Computed values

According to r2SCAN meta-GGA, Sr2NiCu [R3m] (on the lattice of Sr2AuCu) has a resistivity at 300 K of 16.2 μΩ cm.